1. NiY2Zn (No. 38): MS-B86bl formation energy per atom -0.4 eV atom⁻¹
2. Cu2KRbTe4Zr (No. 3): HSE formation energy per atom -0.9 eV atom⁻¹
3. C5Si3Ti2 (No. 44): r²SCAN formation energy per atom -0.3 eV atom⁻¹
4. Mo3Ta4 (No. 191): HSE formation energy per atom 0.0 eV atom⁻¹
5. Ba2SbAs3Bi2 (P1): vdW-DF-cx (remark: doubtful: it includes the strain energy of another functional's geometry) formation energy per atom -0.5 eV atom⁻¹
6. PdV4Zn (No. 123): GGA-PBEsol formation energy per atom -0.1 eV atom⁻¹
7. Pb3Se2Te (No. 164): DFT-LDA formation energy per atom -0.5 eV atom⁻¹
8. KInO2 (P-3m1): MS2 formation energy per atom -1.7 eV atom⁻¹